Rb3LuP2 [Ibam] by r²SCAN + spin-orbit coupling => r²SCAN energy gap with spin-orbit interaction 1.19 eV
K2 O2 [Immm] by r²SCAN shifted to the HSE06 gap => energy at which direct absorption first reaches 1 per micrometre 4.18 eV, calculated absorption edge offset above Eg 0.27 eV, energy at which direct absorption first reaches 10 per micrometre 5.51 eV, optical absorption coefficient for vertical transitions at a wavelength of 589 nm 0.00 per μm, ideal solar cell efficiency for a 0.5 μm thick absorber with direct absorption only 0.0 %
Cu4 Ga1 Sn1 [Cmcm] by r2SCAN => atomic volume 14 A^3/atom
Al3 Rh2 Ru1 [P4/mmm] by r2SCAN => calculated electronic band gap 0.0 eV
As1 Mn2 P1 [P-6m2] by r2SCAN => magnetization M 0.0 μ_B/atom
Co2 H12 Yb3 [P-3m1] by r2SCAN => CIELAB lightness L* 42, CIE 1976 a* coordinate -1, b* -9, chroma in the CIE L*a*b* colour space 9
Br6 Ca1 In1 Pu1 [P-31c] by r²SCAN+rVV10 => electron effective mass mn* (density of states) 13 m_e, effective conduction band density of states (300 K) 1.1e+21 cm⁻³, energy distance to the next-lowest conduction band with the same spin orientation 0.00 eV, absolute energy difference between the majority- and minority-spin conduction band edges 1.66 eV, density of states effective mass of holes 15 m_e, hole effective density of states (Nv) at 300 K 1.5e+21 cm⁻³
O5 Pu1 Ti1 [C2/m] by r²SCAN+U => O 2p orbital occupancy per atom 4.6, VBM-referenced center of mass of the occupied O 2p partial DOS -2.53 eV